DFT results

compound & space group & system & method & mean in-plane tensile surface stress [N/m] \\
\hline
Na2Sn(OH)6 & R-3 & (0001) surface, ending in 3 H over 3 O & r2SCAN+rVV10 & 0.1 \\